Computed values

single Ir atom adsorbed on Rh(100) / transition-state theory on PBEsol with r2SCAN+rVV10's prefactor (remark: the same calculation in r2SCAN+rVV10 missed its lab check on barriers; functionals disagree on its spin) / single-path hopping rate in the most favourable direction at 25 °C: 2.2e-09 s⁻¹ / single-path hopping rate in the most favourable direction at 100 °C: 3.7e-05 s⁻¹ / single-path hopping rate in the most favourable direction at 250 °C: 2.4 s⁻¹ / single-path hopping rate in the most favourable direction at 400 °C: 1100 s⁻¹
reaction Mo(N(CH3)2)2(NH2)* → Mo(N(CH3)2)2(NH)* + H* on Mo/N-terminated β-Mo2N(001) / harmonic transition-state theory on r2SCAN+rVV10//rev-vdW-DF2 (remark: the same calculation in rev-vdW-DF2 missed its lab check on barriers) / log10(k1/s⁻¹), forward step, T = 200 °C: 1.7 / log10(k1/s⁻¹), forward step, T = 300 °C: 3.6 / log10(k1/s⁻¹), forward step, T = 400 °C: 4.9 / 300 °C reverse rate constant per site at unit coverages, log10(k/s⁻¹): 0.4
TiN [Fm-3m], randomly placed C atoms on N sites, 2.9 per 100 lattice sites, or 6% of the N sites / GGA-PBEsol / minimum interatomic distance r_min for C-C pairs: 2.98 Å / shortest C–N distance: 2.98 Å / shortest C–Ti distance: 2.09 Å / minimum interatomic distance r_min for N-N pairs: 2.96 Å / shortest N–Ti distance: 2.09 Å / minimum interatomic distance r_min for Ti-Ti pairs: 2.95 Å
the sublimation Mo2Cl10(s) → Mo2Cl10(g), molecular crystal, space group Pnma, 4 formula units per primitive cell / PBE0-D4//rev-vdW-DF2 (remark: the same calculation in rev-vdW-DF2 missed its lab check on differences between like compounds; the crystal's electronic state is unsure) / ΔE_sub (static, no vibrations): 119.0 kJ mol⁻¹ / ΔH_sub(298 K): 114.2 kJ mol⁻¹ / D4 dispersion contribution to the static sublimation energy: 146.9 kJ mol⁻¹
beta-Si3N4 [P6_3/m], N_Si, lowest formation energy configuration for each q / HSE06 (remark: not checked against measurements) / P_min (q = -1, EF at VBM), lowest principal value of the elastic dipole tensor Pij (P > 0 for expansion): -6.7 eV / middle eigenvalue of the elastic dipole tensor, charge state -1, EF at the valence band maximum (positive for lattice expansion): 7.7 eV / P1 in the -1 charge state for EF = Ev (elastic dipole principal values ordered P1 ≥ P2 ≥ P3, positive for dilatation of the crystal): 8.3 eV
the gas-phase ion-pair formation e⁻ + SiHFClI → SiFClI⁺ + H⁻ + e⁻ / r2SCAN-D4//ωB97X-D3(BJ) (remark: not checked against measurements) / minimum energy thermochemically required for the reaction at 0 K: 10.90 eV
reaction InH(NH2)2(g) + e⁻ → In(NH2)2⁻(g) + H(g) / B2GP-PLYP-D3(BJ)//ωB97X-D3(BJ) (remark: not checked against measurements) / minimum energy thermochemically required for the reaction at 0 K: 1.12 eV
wurtzite GaN containing 33.3 at.% lutetium relative to total cations, single-domain (0001) epitaxial film, +1% biaxial strain, alloy modeled by one Ga32Lu16N48 SQS / r2SCAN+rVV10 / clamped-ion piezoelectric constant e33: -0.73 C/m² / ionic contribution to the piezoelectric coefficient e33: 2.78 C/m² / C33 (clamped-ion): 345 GPa
a-Ta2O5 (4.7 OH/nm²), H2 adsorbed on a full inhibitor layer of (dimethylamino)trimethylsilane (bound by SiMe3(NMe2) + H* → SiC3H9* + C2H7N; 3.9 per nm²), cell footprint 1.27 nm² / rev-vdW-DF2//r2SCAN+rVV10 (remark: r2SCAN+rVV10 missed its lab check on layers' densities and losses; one patch of a glass that a learned potential made; the slab has a lower form) / energy of molecular adsorption, with negative values meaning bound: -0.07 eV
bare CoSi2(111), ending in a Si-Co-Si trilayer, surface Co atom (bonded to 7 Si, and to Zr of the adsorbate; 0.6 Å below the adsorbate-free surface's top heavy atom; one of 3 alike) beside reacted ZrCl4 (split into Cl3Zr (on Co and Si) and Cl (on Co and Si)), coverage 0.91 per nm² / RPBE ΔSCF on r2SCAN+rVV10 geometries (remark: its lab check passed, but had no case like this; its calibration, in a metal, may not carry over; other products may be lower) / Co 2p3/2 BE (vs. EF, one-point calibration to experiment): 778.46 eV
WOCl3···SiH3Cl product complex formed by gas-phase abstraction from WOCl4 by SiH3, S = 1/2 / r2SCAN-D4//ωB97X-D3(BJ) (remark: not checked against measurements; strong spin-orbit coupling is left out) / ΔH_298 with respect to the isolated reactants: -169.6 kJ mol⁻¹
InGaZnO4 (amorphous, low density, 5.53 g/cm³), O atom (bonded to 1 In, 1 Ga and 1 Zn; 3.36 Å from the defect) at an O vacancy (charge +2; the missing O was bonded to 3 In; nearest metals In at 2.3 Å, In at 2.4 Å, In at 3.0 Å, Ga at 3.5 Å and In at 3.6 Å) / r²SCAN (remark: such values missed their lab check; a learned potential made the glass; includes a lasting rearrangement of the glass) / ¹⁷O NMR quadrupolar coupling parameter C_Q: 5.47 MHz / quadrupole asymmetry parameter η: 0.30